crystal & symmetry & functional & volume [Å3/atom] \\
\hline
O₈Sr₆Zr & No. 225 & vdW-DF & 18.3 \\